Simulation summary

* C2GeSi2Sn in P3m1: DFT-LDA density of states within about 0.4 eV of the Fermi level 0.255 states/eV per atom
* O12Sb3Sr5 in P-1, -0.8% uniaxial strain along [010]: DFT (PBE) density of states within about 0.4 eV of the Fermi level 0.095 states/eV per atom, energy relative to the unstrained cell 0.423 meV/atom, uniaxial stress, positive in tension -1.034 GPa
* Co11In7Mg2 in P2/m: DFT (PBE) lattice constant a 7.177 Å, lattice constant b 4.322 Å, lattice constant c 10.16 Å, β of the conventional cell 91.90 °
* AuCuSn8 in C222: DFT (PBE) energy of formation -0.03 eV/atom